beta-gallium(III) oxide, Au incorporated on the Ga sublattice (AuGa), Ga site, CN = 6 (O), d_avg = 2.00 Å, M = 0 μB (q = +2), 1 μB (q = +1)
functional: DD-r2SCAN + one-dimensional multiphonon theory with HSE06 coupling
remark: from an extrapolated curve; other routes probably dominate; depends on where the coupling is taken; such values missed their lab check badly, and real capture can be far faster
electron capture cross-section σn at 300 K via direct multiphonon emission, defect charge q = +2 before capture: 4e-24 cm²

rutile stannic oxide, S incorporated on the O sublattice (SO), spin-polarized, total moment 1 μB at charge state +1 and 0 μB at charge state 0
functional: HISS + one-dimensional multiphonon theory with HSE06 coupling
remark: one charge is never the lowest (negative U); other routes probably dominate; depends on where the coupling is taken; such values missed their lab check badly, and real capture can be far faster
electron capture cross-section σn at 300 K via direct multiphonon emission, defect charge q = +1 before capture: 3.3e-24 cm²

cubic Y2O3 in Ia-3, vacancy of Y, on the Y site with 6 O neighbours at a mean 2.28 Å, net spin 0 μB at charge -1 and 1 μB at charge -2, in a metastable form at charge -1
functional: r2SCAN + one-dimensional multiphonon theory with HSE06 coupling
remark: one charge is never the lowest (negative U); a lower electronic state was found; the host also self-traps holes; other routes probably dominate; near or past the s-wave limit, so it only shows fast capture; such values missed their lab check badly, and real capture can be far faster
σp(T = 300 K) for direct multiphonon capture of a hole at a defect of charge -2: 1.3e-13 cm²

wurtzite GaN in P63mc, As on N's site next to a vacancy of N, net spin 1 μB at charge +2 and 0 μB at charge +1
functional: r2SCAN + one-dimensional multiphonon theory with HSE06 coupling
remark: one charge is never the lowest (negative U); one charge would lose its carrier to a band; such values missed their lab check badly, and real capture can be far faster
σp(T = 300 K) for direct multiphonon capture of a hole at a defect of charge +1: 4.1e-20 cm²

ZrSiO₄ (zirconium orthosilicate) in I4₁/amd, No. 141, Si vacancy (VSi), spin-polarized, total moment 0 μB at charge state -2 and 1 μB at charge state -3, not the lowest-energy structure but a metastable one at charge state -2
functional: HSE06 + one-dimensional multiphonon theory
remark: one charge is never the lowest (negative U); a lower electronic state was found; the carrier changes its orbital on the way; one vibration describes it poorly; near or past the s-wave limit, so it only shows fast capture; such values missed their lab check badly, and real capture can be far faster
σp(T = 300 K) for direct multiphonon capture of a hole at a defect of charge -3: 1.9e-12 cm²
σp(T = 150 K) for direct multiphonon capture of a hole at a defect of charge -3: 3.5e-12 cm²
σp(T = 450 K) for direct multiphonon capture of a hole at a defect of charge -3: 1.3e-12 cm²
direct multiphonon rate coefficient for hole capture at T = 300 K into the defect with initial charge q = -3: 1.1e-05 cm³/s
Ea of the hole-capture cross-section σp(T) around 300 K (initial charge state q = -3): -0.02 eV

alpha-aluminum oxide, Pb incorporated on the Al sublattice (PbAl), spin-polarized, total moment 0 μB at charge state +1 and 1 μB at charge state 0
functional: r2SCAN + one-dimensional multiphonon theory with HSE06 coupling
remark: other routes probably dominate; such values missed their lab check badly, and real capture can be far faster
electron capture cross-section σn at 300 K via direct multiphonon emission, defect charge q = +1 before capture: 9.7e-21 cm²

wurtzite AlN in P63mc, Sb on N's site, net spin 0 μB at charge 0 and 1 μB at charge -1
functional: r2SCAN + one-dimensional multiphonon theory with HSE06 coupling
remark: one charge would lose its carrier to a band; such values missed their lab check badly, and real capture can be far faster
electron capture cross-section σn at 300 K via direct multiphonon emission, defect charge q = 0 before capture: 1.1e-18 cm²

diamond cubic Si in Fd-3m, Pt on Si's site next to interstitial O, net spin 1 μB at charge +1 and 0 μB at charge 0
functional: HISS + one-dimensional multiphonon theory with HSE06 coupling
remark: from an extrapolated curve; such values missed their lab check badly, and real capture can be far faster
σp(T = 300 K) for direct multiphonon capture of a hole at a defect of charge 0: 5.1e-14 cm²

GaAs (gallium(III) arsenide), interstitial W (Wᵢ), spin-polarized, total moment 2 μB at charge state +2 and 1 μB at charge state +1
functional: DD-r2SCAN + one-dimensional multiphonon theory with HSE06 coupling
remark: from an extrapolated curve; such values missed their lab check badly, and real capture can be far faster
σp(T = 300 K) for direct multiphonon capture of a hole at a defect of charge +1: 1.1e-17 cm²

3C-SiC in F-43m, vacancy of C, net spin 0 μB at charge +2 and 1 μB at charge +1
functional: HSE06 + one-dimensional multiphonon theory
remark: from an extrapolated curve; other routes probably dominate; such values missed their lab check badly, and real capture can be far faster
electron capture cross-section σn at 300 K via direct multiphonon emission, defect charge q = +2 before capture: 2.1e-18 cm²
electron capture cross-section σn at 150 K via direct multiphonon emission, defect charge q = +2 before capture: 4.8e-18 cm²
electron capture cross-section σn at 450 K via direct multiphonon emission, defect charge q = +2 before capture: 1.2e-18 cm²
electron capture coefficient Cn at 300 K by direct multiphonon capture, initial charge state +2: 4.4e-11 cm³/s
thermal activation energy of σn near 300 K, electron capture at q = +2: -0.03 eV

hexagonal boron nitride, interstitial H (Hᵢ), spin-polarized, total moment 1 μB at charge state 0 and 0 μB at charge state -1
functional: HISS + one-dimensional multiphonon theory with HSE06 coupling
remark: one charge is never the lowest (negative U); such values missed their lab check badly, and real capture can be far faster
electron capture cross-section σn at 300 K via direct multiphonon emission, defect charge q = 0 before capture: 4.7e-20 cm²

rutile TiO2 in P42/mnm, Re on Ti's site, net spin 2 μB at charge +1 and 3 μB at charge 0, in a metastable form at charge +1
functional: r2SCAN + one-dimensional multiphonon theory with HSE06 coupling
remark: depends on the cell's size; the host also self-traps holes; from an extrapolated curve; such values missed their lab check badly, and real capture can be far faster
σp(T = 300 K) for direct multiphonon capture of a hole at a defect of charge 0: 7e-20 cm²

tetragonal STO, Os incorporated on the Ti sublattice (OsTi), spin-polarized, total moment 1 μB at charge state +3 and 2 μB at charge state +2
functional: HISS + one-dimensional multiphonon theory with HSE06 coupling
remark: depends on the cell's size; may include a distortion of the host itself; from an extrapolated curve; other routes probably dominate; such values missed their lab check badly, and real capture can be far faster
electron capture cross-section σn at 300 K via direct multiphonon emission, defect charge q = +3 before capture: 3.1e-23 cm²

α-quartz germania in P3₁21, No. 152, Al incorporated on the Ge sublattice (AlGe), spin-polarized, total moment 2 μB at charge state +1 and 1 μB at charge state 0, not the lowest-energy structure but a metastable one at charge state 0
functional: HSE06 + one-dimensional multiphonon theory
remark: the carrier changes its orbital on the way; near or past the s-wave limit, so it only shows fast capture; such values missed their lab check badly, and real capture can be far faster
σp(T = 300 K) for direct multiphonon capture of a hole at a defect of charge 0: 1.4e-14 cm²
σp(T = 150 K) for direct multiphonon capture of a hole at a defect of charge 0: 2e-14 cm²
σp(T = 450 K) for direct multiphonon capture of a hole at a defect of charge 0: 1.1e-14 cm²
direct multiphonon rate coefficient for hole capture at T = 300 K into the defect with initial charge q = 0: 5e-08 cm³/s
Ea of the hole-capture cross-section σp(T) around 300 K (initial charge state q = 0): -0.01 eV

HfZrO₄ (HZO) in Pc, No. 7, Y incorporated on the Zr sublattice (YZr), spin-polarized, total moment 2 μB at charge state +1 and 1 μB at charge state 0
functional: HISS + one-dimensional multiphonon theory with HSE06 coupling
remark: the same atoms are lower as another defect; the host also self-traps holes; near or past the s-wave limit, so it only shows fast capture; such values missed their lab check badly, and real capture can be far faster
σp(T = 300 K) for direct multiphonon capture of a hole at a defect of charge 0: 1.7e-14 cm²

zinc blende SiGe, pair made of the Si vacancy and P incorporated on the Si sublattice (VSi–PSi), alloy with ordered site occupancy, spin-only moment 2 μ_B at charge state -1, 1 μ_B at charge state -2
functional: r2SCAN + one-dimensional multiphonon theory with HSE06 coupling
remark: the same atoms are lower as another defect; the spin is unsure; from an extrapolated curve; such values missed their lab check badly, and real capture can be far faster
electron capture cross-section σn at 300 K via direct multiphonon emission, defect charge q = -1 before capture: 3.7e-16 cm²